Hf$_2$ZrNbO$_8$ (Pmm2, no. 25), uniaxial strain ε = +2.4% along [001] / PBEsol / first-shell Zr bond distance (max.) 2.062 Å / average lateral strain -0.266 %
TiSiO$_4$ (titanium orthosilicate) (P2, no. 3) / rigid-ion Morse (force field) / volume 16 A^3/atom